DFT results

Crystal  Space group  Case  Method  Result
MnNiSe$_{2}$  P$\bar{3}$m1  point defect v$_\text{Se}^{0}$, pure-element reservoirs, 36-atom supercell  PET-OMat-S (machine-learned potential)  defect formation enthalpy ΔH$_{f}$ 1.77 eV
LaNi4Zn2  I4/mmm  -  MACE-MPA-0 (machine-learned potential)  bulk modulus B 105 GPa
ScBi$_{4}$SbTe$_{9}$  Cm  -  rVV10  volume 35.0 Å³/atom
Hf5Zn  P4/mmm  -  DFT-HSE06  mean density of states in a window of roughly ±0.2 eV centred on E$_{F}$ 0.820 states/eV per atom
calcium ruthenium trioxide  -  (001) thin film, ~8 Å thick, outermost O replaced by S  DFT-PBEsol  calculated E$_{gap}$ 0.00 eV
ZrTi$_{6}$VN$_{4}$  Amm2  point defect Va$_\text{Ti}^{0}$ (site 2 of 3), periodic cell with 24 atoms  DFT-r2SCAN  avg. 1NN radial relaxation around the defect (+ outward, − inward) 0.032 Å; largest displacement of a host atom 0.135 Å
Zr$_{3}$Pt$_{2}$NiAl$_{3}$  P$\bar{6}$2m  -  DFT-PBEsol  mean density of states in a window of roughly ±0.4 eV centred on E$_{F}$ 0.455 states/eV per atom
Ga$_{3}$AlBAs$_{5}$  Cm  (0 1 0) slab, d$_{slab}$ = 3.9 Å  mBEEF  IP 5.76 eV
RhNi4Cu4  I4/mmm  (001) surface, 3.5 Å film  WC  WF 4.83 eV
dicobalt carbide  Pnnm  (1 1 0) slab, d$_{slab}$ = 9.1 Å  PBEsol+DMFT  largest paramagnetic-state d-shell local moment at long times 0.898 Bohr magnetons; largest equal-time local magnetic moment of any d shell 1.555 Bohr magnetons; mass enhancement m*/m 2.103
L12 AuCu$_{3}$  -  point defect In$_\text{Cu}$, x_In = 8.33%  r2SCAN+SOC  mean density of states in a window of roughly ±0.4 eV centred on E$_{F}$ 0.301 states/eV per atom
chalcopyrite silver aluminum telluride  -  point defect Y$_\text{Ag}$, 1/10 substitution  DFT-r2SCAN  cell parameter a 6.430 Å; length of lattice vector c 12.14 Å; ⟨d$_{NN}$⟩ (dopant site, 4-fold coordination) 2.973 Å; change in average atomic volume 2.071 %